We ran HSE06-D3(BJ)//r2SCAN+rVV10 on the reaction H* + H* → H2(g) (recombinative desorption) at two top atoms that face each other across a trough (Ga-H and N-H) on otherwise adsorbate-free GaN(10-10) surface (periodic surface cell, 1.32 nm²) (remark: r2SCAN+rVV10 missed its lab check on barriers) and found that its E_a is 1.46 eV, its reverse activation energy from the adsorbed products is 0.13 eV and its maximum uphill energy along the full pathway through desorption, from any state to any later one is 1.52 eV. When Se substituting for O in monoclinic zirconium dioxide (P21/c, monoclinic) (3-fold Zr-coordinated O site, mean distance 2.09 Å, total magnetic moment 0 μB for q = +2 and 1 μB for q = +1, metastable configuration for q = +2) is calculated with r²SCAN (remark: it has rearranged away from the named sites; one charge is never the lowest (negative U); this method missed its lab check), the (2+/1+) thermodynamic transition level above the valence band edge is 1.82 eV and the (2+/1+) thermodynamic transition level below the conduction band edge is 2.34 eV. We ran PBEsol ΔSCF on r2SCAN+rVV10 geometries on a surface O atom (bonded to H and In, and to Ga of the adsorbate; donating an H bond to O; 0.3 Å above the adsorbate-free surface's top heavy atom) beside the adsorbed product of the step O-GaEt2* + H2O → O-GaEt(OH)* + C2H6 (earlier: GaEt3 binds at O-H and loses Et as C2H6) on amorphous InGaZnO4 with 6.9 OH per nm² (coverage 0.86 per nm²) (remark: its lab check passed, but had no case like this; one small patch, and a learned potential made the glass; the surface is metastable, as it has a lower form; the product may have lower forms) and found that its BE(O 1s) relative to E_vac of the surface prior to adsorption (single-line experimental calibration) is 536.14 eV and its ΔE_B(O 1s) relative to the substrate line is 1.49 eV. We ran r2SCAN+rVV10//rev-vdW-DF2 on the reaction Cu(CH3)* → Cu* + CH3* on Al/Cu-terminated θ-CuAl2(101) (remark: the same calculation in rev-vdW-DF2 missed its lab check) and found that its activation barrier relative to the adsorbed reactant is 0.07 eV. We ran r²SCAN on vacancy-assisted Fe migration in Ti5Si3 (pentatitanium trisilicide) (P63/mcm, hexagonal) (Ti-site substitutional–vacancy pair, vacancy also on the Ti site) (remark: not checked against measurements; a lower path may be missing; activation energies built on it missed their lab check) and found that its migration energy along [001] is 2.71 eV, its upper bound on the migration barrier for three-dimensional diffusion is 3.30 eV and its highest transition-state energy among the impurity hops, referenced to the ground-state impurity–vacancy complex is 2.52 eV. We ran r²SCAN on an H atom (of a hydroxyl; nearest O at 1.013 and 1.49 Å; its O has Zn at 1.98 Å (which has 4 O), In at 2.17 Å (6 O), Zn at 2.19 Å (5 O)) at interstitial H (charge +1; as a hydroxyl; nearest metals Zn at 2.4 Å, Zn at 2.5 Å, In at 2.5 Å, Ga at 2.7 Å and In at 2.7 Å) in amorphous indium gallium zinc oxide with an atomic ratio of In:Ga:Zn = 2:1:3 (remark: such values missed their lab check, which had only other elements; a learned potential made the glass; includes a lasting rearrangement of the glass) and found that its ²H QCC (C_Q) is 0.157 MHz and its electric field gradient asymmetry parameter is 0.13. We ran ωB97M-V/C-PCM//B3LYP-D4 on the aqueous cleavage of the Si-O bond of Si-OH at a bridgehead of the cage Si(OSiH2O)3SiH (a cluster model of SiO2) by water (helped by H3PO4) (extra explicit waters: 3, etchant: 1 M, mechanism: associative, path: alternative to the lowest found) (remark: this method missed its lab check) and found that its ΔG‡ at 25 °C (maximum rise in G from the reactants or any prior minimum) is 92.6 kJ/mol. We ran r2SCAN+rVV10 on 17.7 O per nm² adsorbed on fully H-capped Ge(110) (one H on every topmost Ge) (1.36 nm^2 surface supercell) (remark: a rebuilt layer, which a real surface needn't reach; this method missed its lab check on level shifts) and found that its change in vacuum level on surface modification, aligned to the potential in the slab interior is 1.98 eV.